Compound  Symmetry  Case  Method  Remark  Result
Rh5Cu  C2/m  -  WC  -  electronic density of states near the Fermi level (within about 0.2 eV) 1.611 states/eV per atom
TaPd  P4/nmm  -  DFT (PBEsol)  -  electronic density of states near the Fermi level (within about 0.2 eV) 0.556 states/eV per atom; average Fermi velocity 4.759 10⁵ m/s
ScSbSe  P4/nmm  (110) surface, 10.7 Å film  SCAN+rVV10  -  electronic density of states near the Fermi level (within about 0.2 eV) 0.445 states/eV per atom
NbW2S4Te2  No. 8  atomically thin sheet, 1 ML  HSE06 hybrid DFT  -  electronic density of states near the Fermi level (within about 0.2 eV) 0.257 states/eV per atom
AgCu  P4/nmm  -  r2SCAN meta-GGA  -  electronic density of states near the Fermi level (within about 0.2 eV) 0.283 states/eV per atom
MgTaGe  -  film, in (001) orientation,, ~14 Å thick, indexed on the ordered crystal's axes, outermost Mg replaced by In  DFT (PBEsol)  -  electronic density of states near the Fermi level (within about 0.2 eV) 0.572 states/eV per atom
MgLaNi2Ga2  No. 164  (11-20) face, 8.4 Å slab  TM  -  electronic density of states near the Fermi level (within about 0.2 eV) 0.778 states/eV per atom
Mg2Ir3Zn6  -  film, in (100) orientation,, ~9 Å thick, indexed on the ordered crystal's axes, outermost Mg replaced by Cd  BEEF-vdW  -  electronic density of states near the Fermi level (within about 0.2 eV) 0.452 states/eV per atom
Hf2InN  R3m  -  r2SCAN meta-GGA  -  electronic density of states near the Fermi level (within about 0.2 eV) 0.356 states/eV per atom; average Fermi velocity 5.053 10⁵ m/s
HfRh2Al5  No. 139  (100) face, 6.1 Å slab  optPBE-vdW  -  electronic density of states near the Fermi level (within about 0.2 eV) 0.673 states/eV per atom
LaCuIn  P-62m  (10-10) surface, 12.9 Å film  HSE06 hybrid DFT  -  electronic density of states near the Fermi level (within about 0.2 eV) 0.628 states/eV per atom
BaRhCu2  -  film, in (11-20) orientation,, ~8 Å thick, indexed on the ordered crystal's axes, outermost Cu replaced by Pd  HSE06 hybrid DFT  -  electronic density of states near the Fermi level (within about 0.2 eV) 0.406 states/eV per atom
WMo2ReSe8  Pm  sheet, 1 layer  r2SCAN+D3(BJ)-ATM  -  electronic density of states near the Fermi level (within about 0.2 eV) 0.342 states/eV per atom
TiMo2NbC4  No. 12  (010) face, 7.7 Å slab  r2SCAN+SOC  -  electronic density of states near the Fermi level (within about 0.2 eV) 0.525 states/eV per atom
nickel monoselenide  No. 164  atomically thin sheet, 1 ML  r2SCAN meta-GGA  -  electronic density of states near the Fermi level (within about 0.2 eV) 0.743 states/eV per atom
Ni3Ag3Sn2  No. 166  (11-20) face, 6.5 Å slab  DFT (PBEsol)  doubtful  electronic density of states near the Fermi level (within about 0.2 eV) 0.585 states/eV per atom